## Si dangling bond back-bonded to three O atoms near the Si(001)/SiO₂ interface, model 3, 3.6 Å into the amorphous SiO2 from interface 2, total charge 0, reaction: Si• + H2O → Si-OH + H
r²SCAN+rVV10 results
remark: one path at one site in one model; the released atom ends up bonded, not free; not checked against measurements
forward barrier: 0.93 eV

## near-interface C dangling bond with three Si back-bonds at SiO₂ on both polar faces of 4H-SiC, in model 4, 0.8 Å into the 4H-SiC from interface 2, the C face, (000-1), of 4H-SiC against SiO2, total charge 0, reaction: C• + H2 → C-H + H
RPBE results
remark: one path at one site in one model; the same calculation in HSE06 missed its lab check
forward barrier: 0.59 eV
reverse barrier: 0.43 eV
reaction energy (final less initial state): 0.15 eV

## unsaturated Si bond with three Si back-bonds near the SiO₂/Si₀.₇₅Ge₀.₂₅(001) interface, Si₀.₇₅Ge₀.₂₅ being strained to Si, 0.8 Å into the Si0.75Ge0.25 from interface 2, total charge 0, reaction: Si-H → bare Si + H on a nearby anion
RPBE results
remark: one path at one site in one model; the same calculation in HSE06 missed its lab check
forward barrier: 2.64 eV

## normal O site near the interface of an amorphous SiO₂ film on amorphous InGaZnO₄ (model 2), 4.2 Å into the amorphous InGaZnO4 from interface 1, total charge +1, reaction: O-H → H on another O, sought towards the channel's middle
r2SCAN meta-GGA results
remark: one path at one site in one model; an end point may not be fully relaxed; more than one step, with one saddle converged; not checked against measurements
forward barrier: 0.40 eV
reverse barrier: 1.19 eV